Formula & Space group & Case & Functional & Volume [Å³/atom] \\
\hline
NbAg2 & P6/mmm & - & DFT (PBEsol) & 16.7 \\
MgZrPt4Ga2 & Amm2 & - & PET-OMAD-S (machine-learned potential) & 16.2 \\
Sr4NbSb3O14 & Cm & (001) in-plane biaxial strain of -2% & DFT (PBEsol) & 13.6 \\
Ti2NiSi2 & P4/mbm & - & r2SCAN meta-GGA & 13.7 \\
LiAg2BiSe4 & I-4 & - & DFT (PBEsol) & 26.6 \\
MoSiO2 & P3m1 & - & rev-vdW-DF2 & 11.6 \\
AgCa2AlTe4 & I-42m & - & HSE06 hybrid DFT & 37.5 \\
VFeCoGa & F-43m & +0.8% uniaxial deformation along [001] & SevenNet-l3i5 (machine-learned potential) & 11.9 \\